Computed values

harmonic transition-state theory on r2SCAN+rVV10//rev-vdW-DF2 run on surface step RuOF4* + Zn* → RuOF3* + ZnF* on the (0001) face of ruthenium (remark: the same calculation in rev-vdW-DF2 missed its lab check on barriers; the saddle is only one stage's, and another may be higher; DFT didn't follow the whole path) finished: log10 of the site-normalized forward rate constant in s⁻¹ at unit coverages, 200 °C = 12.8, log10 of the site-normalized forward rate constant in s⁻¹ at unit coverages, 300 °C = 12.7, log10 of the site-normalized forward rate constant in s⁻¹ at unit coverages, 400 °C = 12.7, common logarithm of the rate constant of the back reaction in s⁻¹ per site, at 300 °C and unit coverages = 6.3
harmonic transition-state theory on r2SCAN+rVV10//rev-vdW-DF2 run on the reaction Rh(acac)(cod)* → Rh(cod)* + acac* on Rh(111) precovered with 0.6 acac per nm², 1.57 nm² cell, acac: acetylacetonate, cod: 1,5-cyclooctadiene (remark: the same calculation in rev-vdW-DF2 missed its lab check on clean surfaces' barriers; DFT didn't follow the whole path; the slab's lower magnetic state isn't used; may be too fast, as any rise to the separated fragments isn't counted) finished: log10 of the forward rate coefficient in s⁻¹ at 200 °C = 9.1, log10 of the forward rate coefficient in s⁻¹ at 300 °C = 9.9, log10 of the forward rate coefficient in s⁻¹ at 400 °C = 10.5, common logarithm of the reaction probability per surface collision from the gas phase at 300 °C, layer blocking not included = 0.0
harmonic transition-state theory on rev-vdW-DF2 run on reaction MoH2Cp2* → MoHCp2* + H* on Mo(110) precovered with 11.4 H per nm², surface cell area 1.75 nm² (remark: this method missed its lab check on clean surfaces' barriers; an adsorbed state may be short-lived; may be too fast, as any rise to the separated fragments isn't counted) finished: log10 of the forward rate coefficient in s⁻¹ at 200 °C = 9.5, log10 of the forward rate coefficient in s⁻¹ at 300 °C = 10.2, log10 of the forward rate coefficient in s⁻¹ at 400 °C = 10.7
harmonic transition-state theory on rev-vdW-DF2 run on reaction Al(hfac)* → Al* + hfac* on Ir(111), hfac: hexafluoroacetylacetonate (remark: this method missed its lab check on barriers) finished: log10 of the forward rate coefficient in s⁻¹ at 200 °C = -3.4, log10 of the forward rate coefficient in s⁻¹ at 300 °C = -0.6, log10 of the forward rate coefficient in s⁻¹ at 400 °C = 1.4, common logarithm of the rate constant of the back reaction in s⁻¹ per site, at 300 °C and unit coverages = 10.7